DFT results

[r2SCAN+SOC] tetragonal CdSn₃Te₄ [P4/mmm, no. 123]: formation energy = -0.28 eV/atom
[r²SCAN] triclinic Ba₄AsP₁₁ [P1, no. 1]: formation energy = -0.82 eV/atom
[SevenNet-0 (machine-learned potential)] rhombohedral Eu₄SeTe₃ [R3̄m, no. 166]: formation energy = -1.79 eV/atom
[PET-MAD-S 1.6 (machine-learned potential)] La2PdSi3 [Pmm2]: formation energy = -0.94 eV/atom
[r²SCAN] BiGaO3 [Cm]: formation energy = -1.70 eV/atom
[PET-OMAD-S+D3(BJ) (machine-learned potential)] CsKCaH4 [I4mm]: formation energy = -0.41 eV/atom
[MS2] orthorhombic Cs₂Li₂TiTe₄ [C222, no. 21] (remark: doubtful: it includes the strain energy of another functional's geometry): formation energy = -1.06 eV/atom
[PBEsol] KLaTi2O6 [P4/mmm]: formation energy = -3.17 eV/atom
[r²SCAN] tetragonal K₂MoOF₅ [I4mm, no. 107]: formation energy = -2.86 eV/atom
[SevenNet-0 (machine-learned potential)] monoclinic SrMg₃SnN₄ [Cm, no. 8]: formation energy = -0.61 eV/atom
[PBEsol] tetragonal KSe₄S₄ [I4̄, no. 82] (remark: doubtful: it relaxed to a cell whose proportions differ from the given one's by over 8%): formation energy = -0.08 eV/atom
[r²SCAN] monoclinic CaLaAgSe₃ [P2₁/m, no. 11]: formation energy = -1.77 eV/atom
[MS-B86bl] trigonal Ti₅NbAl₂C₄ [P3m1, no. 156]: formation energy = -0.80 eV/atom
[r²SCAN] rhombohedral Mn₃Co₄Zn [R3̄m, no. 166]: formation energy = -0.07 eV/atom
[HSE06] monoclinic TlInBi₂O₈ [C2/m, no. 12]: formation energy = -0.67 eV/atom
[PET-MAD-S 1.6 (machine-learned potential)] orthorhombic Fr₃CsBr₄Cl₄ [Amm2, no. 38]: formation energy = -1.64 eV/atom
[RPA@r2SCAN] cubic Nb₆IrPt [Pm3̄, no. 200]: formation energy = -0.44 eV/atom
[r²SCAN] AlHCl [I4/mmm]: formation energy = -0.23 eV/atom
[PBEsol] trigonal Sb₃AlN₃P [P3m1, no. 156]: formation energy = 0.36 eV/atom
[PBEsol] Zn2In3GaO8 [R-3m]: formation energy = -1.62 eV/atom
[OFR2] monoclinic YWO₄ [C2/c, no. 15] (remark: doubtful: it includes the strain energy of another functional's geometry): formation energy = -2.78 eV/atom
[PET-OMAD-S (machine-learned potential)] rhombohedral La₂Ge₂Te [R3̄m, no. 166]: formation energy = -1.08 eV/atom
[PET-MAD-S 1.6 (machine-learned potential)] Pb4Cd2Se5Te [P-3m1]: formation energy = -0.63 eV/atom
[PBEsol] orthorhombic GaB₂As₃ [Imm2, no. 44]: formation energy = 0.00 eV/atom
[MACE-MPA-0 (machine-learned potential)] hexagonal Ta₄SbC₂As [P6̄m2, no. 187]: formation energy = -0.48 eV/atom
[PBEsol] Rb2ZrBr6 [Fm-3m]: formation energy = -1.78 eV/atom
[r²SCAN] tetragonal Al₂Zr₂Zn [I4/mmm, no. 139]: formation energy = -0.32 eV/atom
[vdW-DF3-opt2] monoclinic Cu₂Ga₂SeSTe₂ [C2, no. 5]: formation energy = -0.35 eV/atom
[PBEsol] tetragonal CrRh₄ [I4/m, no. 87]: formation energy = -0.06 eV/atom
[PBEsol] tetragonal Ti₂AlCu [P4/mmm, no. 123]: formation energy = -0.25 eV/atom
[PET-OMAD-S (machine-learned potential)] tetragonal magnesium boron nitride [P4/mmm, no. 123]: formation energy = -0.91 eV/atom
[HSE06] tetragonal In₄PAs₂Sb [P4̄m2, no. 115]: formation energy = -0.30 eV/atom